Computed values

| Compound | Space group | Case | Functional | Remark | Net spin on the atom (in its Voronoi cell) [electrons] |
|---|---|---|---|---|---|
| AlN | - | (Hf(Al)–Zn(Al)) defect complex, charge -1, spin 1/2, about Cs symmetry, nucleus: Zn with 4 N at 2.00 to 2.05 Å, part of the defect, 3.05 Å from the atom with the most spin | DFT-HSE06 | - | 0.000 |
| hexagonal La2O3 | P-3m1 | interstitial O next to interstitial O, charge -1, spin 1/2, about C1 symmetry, nucleus: La with 7 O at 2.32 to 2.78 Å, 4.81 Å from the atom with the most spin | PBEsol on HSE06 geometries | this charge is never the stable one | 0.011 |